Simulation summary

Within rev-vdW-DF2, the reaction AlClI3* → AlClI2* + I* on Al-terminated D023-ZrAl3(110) (remark: an earlier saddle may be higher) is found to have a TS Al···I distance (bond cleavage) of 3.88 angstrom, an imaginary frequency of the transition state (magnitude, rigid slab) of 21 cm⁻¹, a Q_ads^TS (Bader, net) of -1.79 e and a zero-point vibrational energy correction to the forward reaction barrier of -0.02 eV.